DFT results

| crystal | symmetry | method | remark | result |
|---|---|---|---|---|
| InCd2LiTe4 | No. 121 | r2SCAN meta-GGA | - | harmonic average of the effective mass of holes over crystal directions 0.310 m₀ |
| TaNbN2 | P31m | vdW-DF-cx | doubtful | electronic DOS in a window of about ±0.4 eV centered on the Fermi energy 0.124 states/eV per atom |
| SbInO3 | No. 161 | HSE06 hybrid DFT | doubtful: this method may have relaxed the cell to another structure than the given one | calculated minimum vertical band gap 4.485 eV |
| Nb2CdMgS7 | No. 5 | PET-OMat-S (machine-learned potential) | doubtful: the cell and its end members may not have kept one structure | enthalpy of mixing ΔH_mix from the C2/m end members Mg2Nb2S7 and Cd2Nb2S7 7.036 meV/atom |